Computed values

Au [Fm-3m] / GGA-PBE / cell parameter a 4.154 Å; vs expt.: a = 4.08 Å (fcc)